Calculated properties

When Rb2CaH4 (I4/mmm) is calculated with r2SCAN meta-GGA, the electronic permittivity by r2SCAN is 2.79.
We ran r2SCAN meta-GGA on Se4 Sn1 Sr1 Zn1 (Ama2, No. 40) and found that its electronic permittivity by r2SCAN is 5.99.
When O12 Sc6 Te1 (R-3, No. 148) is calculated with r2SCAN meta-GGA, the electronic permittivity by r2SCAN is 4.34.
We ran r2SCAN meta-GGA on MgSnP2 (I-42d) and found that its electronic permittivity by r2SCAN is 8.08.
When Be1 Se4 Zn3 (P-43m, No. 215) is calculated with r2SCAN meta-GGA, the electronic permittivity by r2SCAN is 6.17.
We ran r2SCAN meta-GGA on Sr2ZnGe2O7 melilite and found that its electronic permittivity by r2SCAN is 3.06.
When W3TeO12 (P1) is calculated with r2SCAN meta-GGA, the electronic permittivity by r2SCAN is 5.42.
We ran r2SCAN meta-GGA on As1 O3 Sc1 (R3m, No. 160) and found that its electronic permittivity by r2SCAN is 3.75.
When Hg1 Na2 O2 (I4/mmm, No. 139) is calculated with r2SCAN meta-GGA, the electronic permittivity by r2SCAN is 3.45.
We ran r2SCAN meta-GGA on Ba2PbO4 (barium orthoplumbate) (Pbam, No. 55) and found that its electronic permittivity by r2SCAN is 4.53.
We ran r2SCAN meta-GGA on Bi1 Cu1 Te2 (P3m1, No. 156) and found that its electronic permittivity by r2SCAN is 26.71.
We ran r2SCAN meta-GGA on Al1 La1 O4 Ra1 (P2_12_12_1, No. 19) and found that its electronic permittivity by r2SCAN is 3.89.